Simulation summary

Task: estimate the r2SCAN result for an O atom (bonded to 1 In and 2 Ga at 1.86 to 2.19 Å) in low-density amorphous InGaZnO4 (5.53 g/cm³) (pristine structure from quench run 3) (remark: such values missed their lab check; a learned potential made the glass).
Answer: ¹⁷O quadrupole coupling constant (C_Q) 5.27 MHz and electric-field-gradient (EFG) asymmetry η 0.40